Simulation summary

- 4H-SiC [P63mc], Sn on Si's site, 4H polytype, hexagonal (h) Si site, neutral, 1e20 defects/cm³: r2SCAN + T-matrix and Boltzmann transport (remark: this method missed its lab check) ⟨τph-def⁻¹⟩ at 2 THz (mass difference only) 0.96 ns⁻¹, ⟨τph-def⁻¹⟩ at 3 THz (mass difference only) 7.5 ns⁻¹, ⟨τph-def⁻¹⟩ at 4 THz (mass difference only) 53 ns⁻¹, ⟨τph-def⁻¹⟩ at 6 THz (mass difference only) 340 ns⁻¹, ⟨τph-def⁻¹⟩ at 8 THz (mass difference only) 80 ns⁻¹, ⟨τph-def⁻¹⟩ at 12 THz (mass difference only) 65 ns⁻¹